r2SCAN+rVV10 predicts that Ta2MnS2Se4 in P3m1 (spins alternating (0001) planes) has a density of states within about 0.4 eV of the Fermi level of 0.390 states/eV per atom and a largest spin moment on one atom of 3.430 μB.
r2SCAN+D4 gives AsO2 (arsenic dioxide) in Im-3m a density of states within about 0.4 eV of the Fermi level of 0.434 states/eV per atom.